First-principles data

We ran r2SCAN on Sn on Ga's site at the As core of the Frank partial of vacancy type in GaAs [No. 216] (Burgers vector 1/3⟨111⟩, line along ⟨110⟩, fault plane (111), lowest core structure found, one defect per 16.0 Å of line) and found that its nearest-neighbour distance of Sn in the bulk, charge state +1 is 2.60 angstrom and its q_Löwdin(Sn), bulk, defect charge +1 is 0.50 e.